{"formula": "Ni6Li2O7", "sg": "Fm-3m, cubic", "xc": "r²SCAN", "total magnetic moment per atom [μB per atom]": 0.00}